| Crystal | Space group | System | Functional | Remark | Result |
|---|---|---|---|---|---|
| ZB gallium arsenide | - | Li_i–Ga_As pair, charge -1, C3v symmetry, local vibrational mode: the 2nd highest of 3, 2-fold degenerate | r2SCAN meta-GGA | - | ν_harm 356 cm-1; harmonic mode frequency ω (64-site supercell, Brillouin zone sampled at one point) 358 cm-1; harmonic wavenumber ν̃ of the ⁶Li-labeled defect (⁶Li replacing ⁷Li) 381 cm-1 |
| amorphous Ga-Zn oxide (Ga:Zn = 1:1) | - | Ga atom (bonded to 4 O; 3.77 Å from the defect) at interstitial H (charge +1; as a hydroxyl; nearest metals Zn at 2.3 Å, Zn at 2.4 Å, Zn at 2.4 Å, Zn at 2.6 Å and Ga at 3.6 Å) | r2SCAN meta-GGA | not checked against measurements; a learned potential made the glass; without the cell's charged background, about 0.2 eV higher per unit of positive charge; with the core hole its sign may differ | Ga 1s binding energy shift in the initial-state approximation, relative to the Ga mean in the pristine film 0.06 eV; change in the atom's initial-state Ga 1s binding energy on introducing the defect 0.11 eV |
| non-crystalline In–Ga–Zn oxide with [In]:[Ga]:[Zn] = 10:1:1 | - | H atom (neighbours In at 1.98 Å (which has 5 O), In at 2.00 Å (3 O); nearest O at 2.58 and 2.60 Å) at an O vacancy holding one H (charge 0; as H on metal; the missing O was bonded to 4 In; nearest metals In at 1.9 Å, In at 2.0 Å, In at 2.5 Å, In at 2.9 Å and In at 4.1 Å) | r2SCAN meta-GGA | a learned potential made the glass; it may ionize in a larger cell; this form is never the stable one in HSE06 | Ns↑ − Ns↓ in the atom's PAW sphere 0.077 electrons |
| monoclinic ZrO2 | P21/c | Nb on Zr's site next to interstitial F, charge +1, spin 1/2, about C1 symmetry, nucleus: Nb with 7 O at 1.91 to 2.33 Å, part of the defect, 3.91 Å from the atom with the most spin | HSE06 hybrid DFT | a lower, rearranged state exists | integrated spin magnetization in the atom's Voronoi volume 0.000 electrons |
| glassy Ga2O3 | - | O atom (neighbours Ga at 1.85 Å (which has 4 O), Ga at 1.85 Å (4 O), Ga at 1.94 Å (4 O); 2.19 Å from the defect) at an O vacancy holding one H (charge +1; as H on metal; the missing O was bonded to 3 Ga; nearest metals Ga at 1.8 Å, Ga at 2.2 Å, Ga at 2.3 Å, Ga at 3.1 Å and Ga at 3.6 Å) | LAK on r2SCAN geometries | such values missed their lab check; a learned potential made the glass | nuclear quadrupole coupling constant C_Q of ¹⁷O 5.82 MHz; η (EFG) 0.15 |
| (101) surface of α-cristobalite SiO2 bearing 2.4 trimethylsiloxy and 2.4 OH groups per square nanometer | - | surface C atom (bonded to 3 H, and to C of the adsorbate; 0.1 Å below the adsorbate-free surface's top heavy atom) beside reacted COS (turned into C2H3OS (with CH3 from the slab, on Si)), at a coverage of 0.61/nm² | r2SCAN on r2SCAN+rVV10 geometries | one of several forms of this termination; other products may be lower | net Bader charge of the carbon atom in the ground state 0.04 e; C Bader charge (core-hole state, incl. hole charge) -1.11 e |
| hexagonal gallium nitride | - | Sc_Ga–As_N pair, charge +2, spin 1, about Cs symmetry, nucleus: N with 4 Ga at 1.91 to 1.97 Å, 3.24 Å from the atom with the most spin, mean of 2 alike | r2SCAN on HSE06 geometries | in a test radical the isotropic part was over 25% off the all-electron value | isotropic hyperfine parameter A_iso of ¹⁴N 4.46 MHz; ¹⁴N anisotropic hyperfine constant b (A∥ = a + 2b) 2.44 MHz |
| B4 zinc oxide | - | Li_Zn–Al_Zn pair, charge 0, Cs symmetry, local vibrational mode: the 6th highest of 10, in a phonon gap | r2SCAN meta-GGA | - | fractional contribution to the kinetic energy of the mode from one oxygen atom located 1.94 Å from the defect lithium 0.21; kinetic energy distribution (KED) fraction for the Li atom in the defect 0.21; fractional contribution to the kinetic energy of the mode from one oxygen atom located 1.76 Å from the defect aluminum 0.07; squared amplitude of the normalized mass-weighted eigenvector on a Zn atom close to the defect 0.07; KE(O)/KE(mode) for O at 1.80 Å from defect Al (higher ratio of 2 such atoms) 0.06; fractional contribution to the kinetic energy of the mode from one oxygen atom located 1.79 Å from the defect aluminum 0.06 |
| wurtzite AlN | P63mc | Pt on Al's site, net spin 1 μB at charge +2 and 2 μB at charge +1 | HISS | this method missed its lab check | (+/2+) defect level above the top of the valence band 0.92 eV; (+/2+) defect level below the bottom of the conduction band 5.69 eV |
| germanium (100)-(2×1) surface with one OH group and one hydrogen atom per dimer and the groups lined up on one side of the row | - | band of the Ge-O stretch of OH bonded to Ge (3 modes per cell) at the reacting site before the step O-H* + Hf(NEtMe)4 → O-Hf(NEtMe)3* + HNEtMe, computational cell 1.3 nm² in area | DFT (PBEsol) | not checked against measurements; rough, from few k-points | IR intensity per cell summed over both in-plane directions 110 km/mol |
| CoSi2(111) without adsorbates, its outer trilayer consisting of one Co plane between two Si planes | - | Ti atom (bonded to 4 Br, and to Co and 3 Si of the surface) of intact adsorbed TiBr4, at a coverage of 0.91/nm² | r2SCAN on r2SCAN+rVV10 geometries | partly dissociated, with a bond stretched by over 18%; at best metastable, as a reacted form is lower | net Bader charge of the titanium atom in the ground state 1.65 e; Ti Bader charge (core-hole state, incl. hole charge) 1.26 e; increase in the adsorbate's Bader electron population with the core hole (an overestimate of the charge transfer) 1.24 |
| Pd at an Ti site in a-TiSi | - | mean of the per-site values | PBEsol on r2SCAN geometries | not checked against measurements; a learned potential made the glass | substitution energy with bulk Pd and bulk Ti as reference states 0.45 eV |
| reactant complex of the gas-phase ligand exchange Hf(N(CH3)2)3Cp + AlCl3 → Hf(N(CH3)2)3Cl + AlCpCl2 | - | spin singlet | ωB97X-D3(BJ) | - | r(Al–C) for the bond made in the reaction 3.67 Å; Al–C Mayer BO (bond made in the reaction) 0.00 |
| hydroxylated anatase TiO2(001), with 4.7 terminal OH per nm² | - | reaction O-H* + MgCp2 → O-Mg(C5H5)* + CpH (first ligand exchange), 1.28 nm² cell | r2SCAN+rVV10 | not checked against measurements | overall reaction energy, from separated reactants to separated products -0.61 eV; energy of the separated products relative to the separated reactants, at the best site found -1.18 eV; pre-desorption reaction energy, from separated reactants to adsorbed products -1.09 eV; E_des of the gaseous product 0.48 eV |
| HfAl2O5 with an amorphous structure | - | reaction Hf-O + H2 → Hf-H + H-O of one molecule with one Hf-O bond, single reaction site picked for a low TS: breaking bond 1.93 Å, first shell of attacked Hf 7 O, first shell of leaving O 2 Hf, angle at leaving atom 150° | r2SCAN+rVV10 | this method missed its lab check on reaction energies; a learned potential made the glass; the search is unsure in glasses with a metal; the attacked bond doesn't fully break | ΔE_rxn (vs. free molecule + empty glass, negative = favourable) 1.15 eV |
| the aqueous cleavage of the Si-O bond of Si(OSiH3)3-OSiH3 (a cluster model of SiO2) by HF2⁻ with NH4⁺ | - | 3 further explicit waters, etchant at 1 mol/L, its parts already together, an alternative to the lowest path found, associative path | ωB97M-V/SMD//B3LYP-D4 | this method missed its lab check | largest free energy barrier at 25 °C measured from the reactants or any preceding minimum 62.7 kJ/mol |
| cleavage of SiCl4* into SiCl3* + Cl* on a tetragonal MoSi2(112) slab terminated by Si and pre-covered by 8.1 CO per nm² | - | slab area 1.24 × 10⁻¹⁴ cm² per cell | harmonic transition-state theory on r2SCAN+rVV10//rev-vdW-DF2 | the same calculation in rev-vdW-DF2 missed its lab check on clean surfaces' barriers; the layer has a lower arrangement that the search missed; the surface itself rearranges; counts from the reactant's rearranged layer; the top may be too high, as its layer is in a higher form than the reactant's; may include a further rebuilding of the surface; may be too fast, as any rise to the separated fragments isn't counted | log₁₀ of the reaction probability per gas-surface collision at 300 °C, without blocking by the layer -11.4 |
| hexagonal lanthanum oxide | P-3m1, #164 | Fe_La center, total magnetization (μB): 4 for q = -1, 3 for q = -2 | HISS | it has rearranged away from the named sites; a lower electronic state was found; one vibration describes it poorly; such values missed their lab check | S (q = -1, from the q = -2 geometry) 44; effective vibrational energy ħΩ of the charge -1 state along the -1/-2 configuration coordinate 38 meV; S (q = -2, from the q = -1 geometry) 66; effective vibrational energy ħΩ of the charge -2 state along the -1/-2 configuration coordinate 19 meV |
| cubic niobium nitride (NbN) | Fm-3m, #225 | strained along the (100) plane normal, no lateral cell relaxation | r2SCAN meta-GGA | in r2SCAN the structure is unstable, or nearly so, even before it's strained | true stress in tension at 1.2% strain 7.66 GPa; true stress in tension at 3% strain 16.8 GPa; true stress in tension at 6% strain 27.1 GPa; true stress in tension at 9% strain 32.4 GPa; true stress in tension at 12% strain 34.9 GPa; true stress in tension at 15% strain 35.2 GPa |
| non-crystalline In–Ga–Zn oxide with [In]:[Ga]:[Zn] = 5:1:6 | - | Zn atom (neighbours O at 1.99, 2.01 and 2.12 Å; H at 1.87 Å; nearest metal Zn at 2.64 Å; 1.87 Å from the defect) at an O vacancy with one H 2.1 Å away (charge -1; as H on metal; the missing O was bonded to 2 In and 2 Zn; the metals nearest to the vacant site are In at 1.4 Å, Zn at 2.2 Å, Zn at 2.6 Å, Zn at 2.7 Å and In at 2.7 Å) | LAK ΔSCF on r2SCAN geometries | not checked against measurements; a learned potential made the glass; the structure isn't a minimum in HSE06; it may ionize in a larger cell; metals trap two of the electrons, and in HSE06 such forms are almost never as stable as charge +1; without the cell's charged background, about 0.2 eV higher per unit of positive charge | ΔBE(Zn 2p) relative to the Zn mean in the defect-free film 0.16 eV |
| cubic silicon (Si) | Fd-3m, #227 | Ni_Si at the 60° perfect dislocation, Burgers vector 1/2⟨110⟩, line along ⟨110⟩, glide plane (111), core structure: glide set, with a 5/7 ring and its core atoms paired along the line, one defect per 15.4 Å of line | r2SCAN meta-GGA | this method missed its lab check | Eb to the dislocation (Eb > 0 attractive), EF − E_VBM = 0.21 eV 1.94 eV; Eb to the dislocation (Eb > 0 attractive), EF − E_VBM = 0.34 eV 1.94 eV |
| SiO2/Si3N4 | - | N atom (bonded to 3 Si at 1.73 to 1.85 Å; 2.6 Å from the defect's centre; 1.1 Å into the amorphous Si3N4 from the interface) at an O vacancy (charge 0; 0.4 Å into the amorphous SiO2 from the interface) in a stack | r2SCAN ΔSCF on HSE06 geometries | atoms' shifts narrowly missed their lab check; one small model of the interface | N 1s chemical shift from the average binding energy in the bulk-like region of the amorphous Si3N4 in the absence of the defect 0.59 eV |
| atomic nitrogen incorporated interstitially just below the (100)-oriented Cu surface | - | N coverage 5.1 atoms/nm² (3 per cell), most weakly bound atom at its most stable site 2.15–4.3 Å below the surface, the rest staying adsorbed | BEEF-vdW on rescaled rev-vdW-DF2 geometries | the same calculation in rev-vdW-DF2 missed its lab check on pure metals; reference state: metastable, as a structure with two adatoms bonded lies lower | relative energy (on-surface nitrogen taken as zero) 1.06 eV |
| surface Al(CH3)3 splitting into Al(CH3)2 and CH3, all adsorbed, on Al/Sc-terminated Al3Sc(111) precovered with 7.7 Br per nm² | - | slab area 1.16 × 10⁻¹⁴ cm² per cell | RPBE//rev-vdW-DF2 | - | ETS − E(gas-phase reactant) 3.03 eV |